Computed values

r2SCAN shifted to the HSE06 gap run on Sr2InReN4 (P-1, #2) finished: refractive index (589 nm, 47° from c) = 2.76, refractive index (589 nm, 43° from c) = 2.85, refractive index at 589 nm for light polarized at 44° to b = 3.02
r2SCAN run on ScCuGe (P-62m, #189) finished: R(450 nm) = 46 %, R(550 nm) = 48 %, R(633 nm) = 49 %, R(650 nm) = 49 %